DFT results

TiTaC<sub>2</sub> (R-3m)
functional: DFT (r2SCAN)
density: 9.86 g/cm³
E<sub>compound</sub> − E<sub>competing</sub> phases: 10 meV atom⁻¹
cohesive energy: 7.86 eV per atom
DOS(E<sub>F</sub>): 0.28 per eV per atom

CuSi2P3 (Cc)
functional: DFT (r2SCAN)
density: 3.30 g/cm³
E<sub>compound</sub> − E<sub>competing</sub> phases: -100 meV atom⁻¹
cohesive energy: 4.17 eV per atom